Computed values

Within r2SCAN, orthorhombic Ca3In2Ga3 (Cmcm, orthorhombic) is found to have an electron occupation of the 5s subshell per indium atom of 1.1, an occupied In 5s band center relative to the Fermi level of -6.04 eV, an electron occupation of the 5p subshell per indium atom of 2.4, an occupied In 5p band center relative to the Fermi level of -2.91 eV, an electron occupation of the 4s subshell per gallium atom of 1.3 and an occupied Ga 4s band center relative to the Fermi level of -6.31 eV.
tetragonal Ag2InSbSe4 (I-4m2, tetragonal) was studied in r2SCAN, where its shortest In–Se bond length equals 2.80 Å, its shortest Ag–Se bond length equals 2.83 Å and its shortest Sb–Se bond length equals 2.83 Å.
Within r2SCAN shifted to the HSE06 gap, orthorhombic NaLaGa4S8 (Fddd, orthorhombic) is found to have a direct-transition absorption onset at α = 1 × 10⁴ cm⁻¹ of 3.85 eV, a calculated onset–gap separation (E_onset − E_gap) of 0.63 eV, a direct-transition absorption onset at α = 10 × 10⁴ cm⁻¹ of 4.23 eV, a direct absorption coefficient at 589 nm of 0.00 per μm and an ideal solar cell efficiency for a 0.5 μm thick absorber with direct absorption only of 0.3 %.
trigonal Y2Cu6Ga (P-3m1, trigonal) was studied in r2SCAN, where its electron occupation of the 4p subshell per gallium atom equals 2.9 and its occupied Ga 4p band center relative to the Fermi level equals -2.75 eV.
triclinic C10H10BrClN2OS (P-1, triclinic) was studied in r2SCAN+rVV10, where its elastic constant C24 equals -0.2 GPa, its elastic constant C25 equals -2.0 GPa, its elastic constant C26 equals 2.9 GPa, its elastic constant C34 equals -4.3 GPa, its elastic constant C35 equals 2.8 GPa and its elastic constant C36 equals 1.6 GPa.
tetragonal SrPd2AsP (I4mm, tetragonal) was studied in r2SCAN, where its average interband ε₂ between 800 and 2500 nm equals 15.
Na3Ag(CO3)2 (C2/m) was studied in r2SCAN, where its calculated band-gap energy equals 2.78 eV.
Within r2SCAN, orthorhombic Cu11As3 (Amm2, orthorhombic) is found to have a mean atoms-in-molecules (AIM) basin volume for Cu of 11.4 Å3 and a mean atoms-in-molecules (AIM) basin volume for As of 16.7 Å3.
Within r2SCAN+rVV10 shifted to the HSE06 gap, NpH2Cl8 (C2/m) is found to have a refractive index n (λ → ∞) of 1.99, an ε_inf of 3.96, an index of refraction at 589 nm of 2.20, a Δn(λ → ∞) of 0.047, a birefringence Δn at 589 nm of 0.073 and a direct-transition absorption onset at α = 1 × 10⁴ cm⁻¹ of 2.51 eV.
Within r2SCAN+rVV10 shifted to the HSE06 gap, orthorhombic CsHI (Immm, orthorhombic) is found to have a refractive index n (λ → ∞) of 1.66, an ε_inf of 2.75, an index of refraction at 589 nm of 1.69, a Δn(λ → ∞) of 0.031, a birefringence Δn at 589 nm of 0.032 and an Abbe number V_d of 27.
Within r2SCAN, hexagonal Sc2NiAs2 (P6_3/mmc, hexagonal) is found to have a mean atoms-in-molecules (AIM) basin volume for Sc of 11.1 Å3, a mean atoms-in-molecules (AIM) basin volume for Ni of 14.3 Å3 and a mean atoms-in-molecules (AIM) basin volume for As of 26.2 Å3.
orthorhombic CsGdCdSe3 (Cmcm, orthorhombic) was studied in r2SCAN+rVV10, where its energy above the ground-state hull equals 0.0 meV/atom, its atomisation energy per atom equals 4.01 eV atom⁻¹ and its crystal density equals 5.63 g/cm3. In experiments on it, the density is 5.621 g/cm³ (orthorhombic, 153 K, calculated from X-ray cell).
monoclinic La3Pd4Al7 (C2/m, monoclinic) was studied in r2SCAN, where its absorption cross section per unit volume of a small sphere in water from 400 to 700 nm equals 18 μm²/μm³ and its absorption cross section per unit volume of a small sphere in water from 700 to 1350 nm equals 4.1 μm²/μm³.
monoclinic NiPtAs4 (P2_1/c, monoclinic) was studied in r2SCAN, where its volume equals 17.0 Å³/atom.
Within HSE06, Rb2TaSBr5 (I4mm) is found to have a calculated lowest direct bandgap of 2.69 eV, a calculated band gap with SOC of 2.60 eV and a calculated SOC-corrected minimum direct gap of 2.60 eV.
tetragonal LaRhIrAs2 (P4/nmm, tetragonal) was studied in r2SCAN, where its electron occupation of the 5d subshell per lanthanum atom equals 2.2, its occupied La 5d band center relative to the Fermi level equals -2.89 eV, its electron occupation of the 4f subshell per lanthanum atom equals 0.2, its occupied La 4f band center relative to the Fermi level equals -2.02 eV, its electron occupation of the 4d subshell per rhodium atom equals 8.3 and its occupied Rh 4d band center relative to the Fermi level equals -2.72 eV.
Within r2SCAN+U shifted to the HSE06 gap, monoclinic Li2VO2F (C2/m, monoclinic) is found to have a calculated onset–gap separation (E_onset − E_gap) of 0.49 eV, a direct-transition absorption onset at α = 10 × 10⁴ cm⁻¹ of 3.03 eV, a direct absorption coefficient at 589 nm of 0.00 per μm and an ideal solar cell efficiency for a 0.5 μm thick absorber with direct absorption only of 3.3 %.
Within r2SCAN, orthorhombic BaCa10Mg2 (Fmmm, orthorhombic) is found to have an unscreened free-electron (Drude) plasma energy of 2.85 eV, a smallest eigenvalue of the unscreened plasma frequency tensor of 2.60 eV, a ħω of the lowest plasmon of 3.88 eV, an energy width of the transparent range above the plasmon of 0.00 eV, a plasmonic quality factor −ε_1/ε_2 at 633 nm of 2.2 and a solar energy absorption of an opaque layer of 23 %.
Within r2SCAN, hexagonal Sc3Mg3PdAu2 (P-62m, hexagonal) is found to have a ρλ figure of merit along the worst transport axis of 19.1 ×10⁻¹⁶ Ω m².
FeCu2 (I4/mmm) was studied in r2SCAN, where its absorption cross section per unit volume of a small sphere in water from 400 to 700 nm equals 22 μm²/μm³ and its absorption cross section per unit volume of a small sphere in water from 700 to 1350 nm equals 4.1 μm²/μm³.
monoclinic C13H12O5 (P2_1, monoclinic) was studied in r2SCAN+rVV10, where its energy above the ground-state hull equals 240 meV/atom, its atomisation energy per atom equals 5.06 eV atom⁻¹ and its crystal density equals 1.48 g/cm3.
Within r2SCAN, tetragonal Sc3Mg2Ag (P4/mmm, tetragonal) is found to have an elastic constant C11 of 87.9 GPa, an elastic constant C12 of 50.2 GPa, an elastic constant C13 of 50.0 GPa, an elastic constant C33 of 68.6 GPa, an elastic constant C44 of 53.2 GPa and an elastic constant C66 of 52.4 GPa.
Within r2SCAN, triclinic CaY2Si3O10 (P-1, triclinic) is found to have a bulk modulus B_0 of 97 GPa.
cubic K6SnI8 (Fm-3m, cubic) was studied in r2SCAN+rVV10 shifted to the HSE06 gap, where its refractive index n (λ → ∞) equals 1.86, its ε_inf equals 3.45, its index of refraction at 589 nm equals 1.94, its Abbe number V_d equals 14, its direct-transition absorption onset at α = 1 × 10⁴ cm⁻¹ equals 3.77 eV and its calculated onset–gap separation (E_onset − E_gap) equals 0.10 eV.